Simulation summary

With PBE+rVV10L, we obtain for monoclinic HfO2 [P21/c] (remark: doubtful: it includes the strain energy of another functional's geometry) an energy relative to the Pca21 phase of -20.67 meV/atom.